Computed values

## CsCrTe2 (R-3m)
r²SCAN results
maximum site-projected spin moment: 3.418 μB

## Mg2C (dimagnesium carbide) (P-3m1)
GGA-PBEsol results
formation enthalpy: 0.51 eV atom⁻¹

## Na2CdSiSe2S2 (C2)
DFT-LDA results
mean atomic volume: 20.8 Å^3/atom

## V8W (I4/mmm), (101) slab, film 5.7 angstroms in thickness
r²SCAN results
vacuum work function: 3.83 eV

## Pt8Pd, (110) film, about 12 Å thick ({100} on the underlying cubic axes), with Ru for the outermost Pt
HSE12s results
vacuum work function: 5.48 eV

## Fr2RbSb (P63/mmc)
GGA-PBEsol results
elastic constant C33: 21.02 GPa
elastic constant C44: 4.34 GPa
Poisson's ratio (Voigt–Reuss–Hill average): 0.297
longitudinal sound velocity v_l (polycrystalline): 1.817 km/s
speed of sound (shear waves, polycrystal): 0.976 km/s
Debye temperature from elastic wave velocities: 86.63 K

## D019 MoCo3, Ga_{Co} defect, 1-in-18 replacement
r²SCAN-L results
density of states within about 0.4 eV of the Fermi energy: 0.875 states/eV per atom
spin polarization near the Fermi level: 6.20 %
total magnetic moment per cell: 5.12 μB
maximum site-projected spin moment: 0.664 μB

## Ta2Sn (I4/mmm), (100) slab, film 8.8 angstroms in thickness
GGA-PBEsol results
vacuum work function: 4.08 eV

## IrCo2Al, film, in (110) orientation,, ~7 Å thick, outermost Al replaced by Ag
HSE results
density of states within about 0.2 eV of the Fermi energy: 0.258 states/eV per atom
spin polarization near the Fermi level: -1.72 %
maximum site-projected spin moment: 2.155 μB

## NbW2Mo (F-43m)
HSE results
density of states within about 0.2 eV of the Fermi energy: 0.362 states/eV per atom
average band velocity magnitude at E_F: 8.901 10⁵ m/s

## Cs2AgCl7 (I4/mmm)
GGA-PBEsol results
mean atomic volume: 29.7 Å^3/atom

## Ta2MnCo (P4/mmm), V_{Ta}× defect, 32-site supercell, all Δμ = 0 relative to the elemental phases
GGA-PBEsol results
defect formation enthalpy ΔH_f: 2.74 eV

## Au3Cu2Zn3 (P-62m), (10-10) surface, 6.0 Å film
r²SCAN results
vacuum work function: 4.54 eV

## GaAlBi2 (R3m), (11-20) slab, film 6.7 angstroms in thickness
DFT-LDA results
remark: doubtful: it includes the strain energy of another functional's geometry
surface energy per unit area: 0.56 J/m^2

## SiO2 (silica) (P6322), Pb_{Si} defect, 1-in-12 replacement
r²SCAN results
remark: doubtful: the cell isn't fully relaxed
substitutional energy: 7.89 eV

## CdAl4As4Se (R3m), Te_{As} defect (site 1 of 4), 1-in-16 replacement
PET-OMat-S (machine-learned potential) results
substitutional energy: 0.24 eV